Calculated properties

- adsorbate-free TiN(100) paired with non-crystalline HfO2 bearing 6.7 OH per square nanometre, initial uptake of tetrakis(dimethylamido)hafnium after the inhibitor 3-hexyne (100 Pa; a full layer wherever it stays), at 10 Pa precursor: transition-state theory on r2SCAN+rVV10 (no better than guessing on published processes) (remark: this method missed its lab check on sticking probabilities; first steps on ideal surfaces, not a film's selectivity; one patch of a glass that a learned potential made; this approach missed its lab check on selectivity; uptake on TiN(100) is rough) log10 of the uptake rate on TiN(100) over that on HfO2 (150 °C) -23.1, log10 of the uptake rate on TiN(100) over that on HfO2 (250 °C) -20.9, log10 of the uptake rate on TiN(100) over that on HfO2 (350 °C) -19.4